rev-vdW-DF2 predicts that adsorbed CF2O on W(110) (remark: this method missed its lab check; some starts fell apart, so it may be short-lived) has an adsorbate binding energy (negative = attractive) of -1.32 eV and a ΔE_form (ref. H2O(g), CH4(g), HF(g), H2(g)) of 1.44 eV.
optB88-vdW//r2SCAN+rVV10 predicts that the reaction [C5H14NSi]* + HfCpCl3 → Cl* + [C5H14NSi]Hf(C5H5)Cl2* (HfCpCl3 = trichloro(cyclopentadienyl)hafnium) at a full inhibitor layer of (dimethylamino)trimethylsilane (bound by SiMe3(NMe2) → SiC5H14N* + ½ H2; 1.9 per nm²) on bare ruthenium(0001) (A = 1.57 nm² per cell) (remark: not checked against measurements) has an adsorbed-product state energy with respect to the isolated reactants of -0.11 eV.
r2SCAN+rVV10 predicts that initially clean Si(100)-p(2×2) with buckled dimers after adsorption of 6.8 Br atoms per nm² (surface area of 1.18 nm² per cell) (remark: from a provisional projection) has a ⟨ICOHP⟩ of intact Si–Si back bonds, before modification, surface Si sites taking up 1 added Br of -5.59 eV and a mean ICOHP of the intact Si–Si back bonds after modification, for surface Si bonded to 1 added Br of -5.28 eV.
HSE06-D3(BJ)//r2SCAN+rVV10 gives the etch step (*O)3Si(OH) + HF(g) + HF(g) → (*O)3SiF + HF(g) + H2O(g) (HF replacing OH, with a second HF as the proton's relay) on amorphous SiO2 surface with an OH density of 4.1 nm⁻² (Si site, starting Si-O bonds (Å): 1.60, 1.63, 1.64, 1.64, cell 1.45 nm²) (remark: r2SCAN+rVV10 missed its lab check on barriers; one patch of a glass that a learned potential made; one site of one small amorphous model; the surface is metastable, as it has a lower form) an Ea from the adsorbed state of 0.82 eV, an ETS − E_separated reactants of -0.38 eV, a reverse barrier height referenced to the adsorbed products of 1.14 eV and an Ea,overall (largest rise from any state to a later one, incl. desorption) of 1.29 eV.
RPBE on rescaled r2SCAN geometries predicts that an isolated 3.04 nm thick (100) slab of Rh (Fm-3m, #225) (16-layer slab at 300 K, current in the [001] direction) (remark: not checked against measurements) has a ballistic conductance per unit width at E − EF = -0.2 eV of 71.6 G₀/nm, a ballistic conductance per unit width at E − EF = -0.1 eV of 72.4 G₀/nm, a ballistic conductance per unit width at E − EF = +0.1 eV of 72.9 G₀/nm and a ballistic conductance per unit width at E − EF = +0.2 eV of 74.2 G₀/nm.
r2SCAN+rVV10 gives P21/c HfO2 with 12.5% of the cations replaced by Y, charge-balanced by O vacancies at 3.12% site concentration (fully relaxed Hf28Y4O62 supercell, one special quasi-random structure) a mean Bader charge on Y atoms of 2.24 e, a mean Bader charge on Hf atoms of 2.71 e and a mean Bader charge on O atoms of -1.37 e.
LC-ωPBE-D3(BJ)/SMD//B3LYP-D4 gives H3O⁺-assisted hydrolysis of MoO2(OH)–OMoO2OH (a cluster mimicking MoO3) at the Mo–O bond in water (hydrolytic pathway, 1 M etchant, 3 added explicit waters) (remark: this method missed its lab check; probably too high, as the hydronium must stay beside the bond; includes the metal's uptake of water; the metal may hold too few waters; forms with a further bridge, which can be much lower, were left out) a reactant-complex free energy at 25 °C, referenced to the free reactants of 33.2 kJ/mol and a G(product complex) − G(separated reactants) at 25 °C of 55.6 kJ/mol.
harmonic transition-state theory on optB88-vdW//rev-vdW-DF2 predicts that AlH3(N(CH3)3)* decomposition to AlH3* and N(CH3)3* over Ni(111) (remark: the same calculation in rev-vdW-DF2 missed its lab check on barriers; it probably has a faster way to split; no saddle, and the path may rise further) has a log10 of the forward rate constant in s⁻¹ at 200 °C of -2.3, a log10 of the forward rate constant in s⁻¹ at 300 °C of 0.5, a log10 of the forward rate constant in s⁻¹ at 400 °C of 2.5, a log10 kb (s⁻¹ per site, unit coverages) at 300 °C of 6.5 and a log10 of the probability of reaction per surface impingement from the gas at 300 °C of 0.0.
LAK on r2SCAN geometries gives an O atom (bonded to 1 In, 1 Ga and 1 Zn; 3.79 Å from the defect) at an O vacancy (charge 0; the missing O was bonded to 2 In and 1 Ga; nearest metals Ga at 1.7 Å, In at 1.9 Å, In at 2.7 Å, In at 3.5 Å and In at 3.6 Å) in InGaZnO4 in the amorphous state (remark: such values missed their lab check; a learned potential made the glass) a ¹⁷O quadrupolar coupling constant C_Q of 4.36 MHz.
r2SCAN+rVV10 gives a C atom (bonded to 3 H and C) of intact adsorbed EtCOOH on bare alpha-Al2O3 (0001) (surface coverage 0.73 nm⁻²) (remark: at best metastable, as a reacted form is lower) a C–H bond length of 1.09 angstrom, a C-C bond distance of 1.54 angstrom and a height along the surface normal, measured from the adsorbate-free slab's topmost heavy atom of 2.9 angstrom.
B2GP-PLYP-D3(BJ)//ωB97X-D3(BJ) predicts that the gas-phase dissociative electron attachment e⁻ + AlCl(NMe2)2 → Al(NMe2)2 + Cl⁻ (remark: not checked against measurements) has a thermochemical threshold at 0 K of 1.70 eV.
transition-state theory on r2SCAN+rVV10 gives tetrakis(dimethylamido)hafnium adsorbed on a full inhibitor layer of butyltrihydroxysilane (bound by Si(nBu)(OH)3 + NH2* → SiC4H11O3* + NH3; 3.4 per nm²), less one molecule per cell, on a-Si3N4 with 4.3 NH2/nm² and 4.3 NH/nm² (A = 1.16 nm² per cell) (remark: not checked against measurements; one patch of a glass that a learned potential made; the reference layer relaxed to a lower form; the slab has a lower form; with estimated vibrations) an activation energy of non-dissociative desorption at 250 °C (Arrhenius) of 1.16 eV, a log10 A (s⁻¹), molecular desorption, 250 °C of 19.1, a lg(k_des/s⁻¹), molecular desorption, T = 150 °C of 5.3, a lg(k_des/s⁻¹), molecular desorption, T = 250 °C of 8.0 and a lg(k_des/s⁻¹), molecular desorption, T = 350 °C of 9.7.